DFT results

intermetallic Ta7Mo (R-3m, rhombohedral), neutral tantalum-site vacancy (VTa) (next to 3 Mo and 11 Ta), 32-atom host supercell by r2SCAN meta-GGA => displacement d_max of the most displaced host atom 0.178 angstrom